Simulation summary

## MgPdF6 in P-31c
r2SCAN results
hole mass (in the ab plane): 12 m_e
hole mass (along c): 2.3 m_e